r²SCAN gives Mg substituting for Ag (5-fold site) in La2Ag3InAl4 [P-4m2] (1 in 12) an energy of substitution of 0.77 eV.